Simulation summary

Q: What does r2SCAN give for rhombohedral Y-Ru-Cu compound Y2Ru3Cu (space group R-3m)?
A: The enthalpy of formation is -0.30 eV atom⁻¹.